First-principles data

the gas-phase oxygen transfer MoCp2 + N2O → MoOCp2 + N2
functional: ωB97X-D3(BJ)
Hirshfeld charge on the Mo in the first reactant: 0.36 e
N-O distance (reacting bond in the second reactant): 1.18 Å
N-O Mayer bond order (reacting bond in the second reactant): 1.74
Hirshfeld charge on the N at the reaction site in the second reactant: 0.22 e

gas-phase reaction Mo(CO)5 + SiH3NHSiH3 → MoH(N(SiH3)2)(CO)5, second reactant: a molecular model of an imide bridge; surface modeled: silicon nitride
functional: ωB97X-D3(BJ)
Hirshfeld charge on the Mo in the first reactant: 0.27 e
H-N distance (reacting bond in the second reactant): 1.01 Å
H-N Mayer bond order (reacting bond in the second reactant): 0.91

the gas-phase reaction Mo(CO)5 + cyclo[NHSiH2NHSiH2] → MoH(cyclo[NSiH2NHSiH2])(CO)5, second reactant: a molecular model of a silazane ring of two Si; surface modeled: silicon nitride
functional: ωB97X-D3(BJ)
Hirshfeld charge on the Mo in the first reactant: 0.27 e

the gas-phase reaction Mo(MeCp)(CO)(NO) + SiH3OH → MoH(OSiH3)(MeCp)(CO)(NO), second reactant: a molecular model of a lone silanol, in its smallest model; surface modeled: silica
functional: ωB97X-D3(BJ)
Hirshfeld charge on the Mo in the first reactant: 0.43 e
H-O distance (reacting bond in the second reactant): 0.96 Å
H-O Mayer bond order (reacting bond in the second reactant): 0.94

gas-phase reaction Mo(CO)5 + B(OH)(OSiH3)2 → MoH(OB(OSiH3)2)(CO)5, second reactant: a molecular model of boron's hydroxyl; surface modeled: silica
functional: ωB97X-D3(BJ)
Hirshfeld charge on the Mo in the first reactant: 0.27 e
H-O distance (reacting bond in the second reactant): 0.96 Å
H-O Mayer bond order (reacting bond in the second reactant): 0.91

gas-phase oxidative addition Mo(CH2CHCH2)Cp(CO) + H2 → MoH2(CH2CHCH2)Cp(CO)
functional: ωB97X-D3(BJ)
Hirshfeld charge on the Mo in the first reactant: 0.43 e
H-H distance (reacting bond in the second reactant): 0.76 Å
H-H Mayer bond order (reacting bond in the second reactant): 1.00

addition reaction MoO2I2 + N2H4 → MoO(NH2NH)(OH)I2 in the gas phase
functional: ωB97X-D3(BJ)
Hirshfeld charge on the Mo in the first reactant: 0.75 e
H-N distance (reacting bond in the second reactant): 1.02 Å
H-N Mayer bond order (reacting bond in the second reactant): 0.99